Calculated properties

| Compound | System | Theory | Remark | Energy relative to the polar Pca21 phase [meV per formula unit] |
|---|---|---|---|---|
| (Ca,Ta)-codoped Hf0.5Zr0.5O2 in the non-polar Pbcn phase, with Ca on 3.12% and Ta on 6.25% of cation sites | 0 GPa, Zr15Hf14Ta2CaO64 quasirandom supercell, single configuration | r2SCAN+rVV10 | not checked against measurements | 82.6 |
| monoclinic P21/c Hf0.5Zr0.5O2 co-doped with Al (6.25%) and W (3.12%) on the cation sublattice | 0 GPa, Zr15Hf14Al2WO64 quasirandom supercell, single configuration | DFT-LDA | not checked against measurements | -38.2 |
| Pbca-type antipolar ZrO2 with a cation-site Al fraction of 6.25% and a compensating O-site vacancy fraction of 1.56%, dopants filled successively into adjacent cation planes normal to the polar-phase c axis | supercell of Zr30Al2O63, σ_ij = 0 for all components | HSE06 on r2SCAN+rVV10 geometries | not checked against measurements | 11.6 |
| P21/c ZrO2 with 6.25% of the cations replaced by Tb, charge-balanced by O vacancies at 1.56% site concentration | 0 GPa, Zr30Tb2O63 quasirandom supercell, single configuration | r2SCAN+rVV10 | not checked against measurements | -23.5 |
| orthorhombic antipolar HfO2 (space group No. 61, Pbca) containing calcium on 6.25% and niobium on 12.5% of its cation sites | 0 GPa, Hf26Nb4Ca2O64 quasirandom supercell, single configuration | DFT-LDA | not checked against measurements | -16.2 |
| tetragonal ZrO2 (P42/nmc) with cation sites 6.25% occupied by Sc and O sites 1.56% vacant for compensation and 3.12% vacant uncompensated | 0 GPa, Zr30Sc2O61 quasirandom supercell, single configuration | r2SCAN meta-GGA | the same calculation in r2SCAN+rVV10 missed its lab check | 5.4 |
| monoclinic P21/c Hf0.5Zr0.5O2 co-doped with Sc (3.12%) and P (3.12%) on the cation sublattice | 0 GPa, Hf15Zr15ScPO64 quasirandom supercell, single configuration | r2SCAN meta-GGA | not checked against measurements | -45.5 |
| P21/c Hf0.5Zr0.5O2 with 12.5% of the cations replaced by Tm, charge-balanced by O vacancies at 3.12% site concentration | 0 GPa, Hf14Zr14Tm4O62 quasirandom supercell, single configuration | DFT (PBEsol) | not checked against measurements | -30.9 |
| antipolar orthorhombic (Pbca) ZrO2 with Y on 6.25% of the cation sites and Mo on 3.12% of the cation sites | stress-free, one quasi-random Zr29Y2MoO64 cell | r2SCAN+rVV10 | not checked against measurements | -13.3 |
| tetragonal P42/nmc ZrO2 co-doped with Ta on 6.25% of cation sites and N on 3.12% of anion sites | 0 GPa, Zr30Ta2O62N2 quasirandom supercell, single configuration | r2SCAN+rVV10 | this method missed its lab check | 28.5 |
| monoclinic P21/c Hf0.5Zr0.5O2 co-doped with Ba (6.25%) and Nb (12.5%) on the cation sublattice | 0 GPa, Hf13Zr13Nb4Ba2O64 quasirandom supercell, single configuration | DFT-LDA | not checked against measurements; the monoclinic phase is strongly distorted | -47.5 |
| C:HfO2 (antipolar Pbca, C on 3.12% of anion sites, compensating V_O on 3.12% of O sites) | supercell of Hf32C2O60, σ_ij = 0 for all components | r2SCAN+rVV10 | not checked against measurements | -41.9 |
| nonpolar orthorhombic Pbcn polymorph of Hf0.5Zr0.5O2 in which Y occupies 3.12% of the metal positions and F occupies 1.56% of the anion positions | 0 GPa, Zr16Hf15YO63F quasirandom supercell, single configuration | r2SCAN+rVV10 | not checked against measurements | 93.5 |
| P21/c ZrO2 with N and Cl substituting for 3.12% and 3.12% of the anions respectively | supercell of Zr32O60N2Cl2, σ_ij = 0 for all components | DFT (PBEsol) | not checked against measurements | -59.7 |
| P21/c Hf0.75Zr0.25O2 with 12.5% of the cations replaced by La, charge-balanced by O vacancies at 3.12% site concentration | 0 GPa, Hf21Zr7La4O62 quasirandom supercell, single configuration | r2SCAN+rVV10 | not checked against measurements | -2.6 |
| antipolar Pbca phase of ZrO2 with Ho substituted on 12.5% of the cation sites and 3.12% of the O sites vacant for charge compensation | 0 GPa, Zr28Ho4O62 quasirandom supercell, single configuration | HSE06 on r2SCAN+rVV10 geometries | not checked against measurements; a more distorted form of the stress-free polar phase is lower | -12.8 |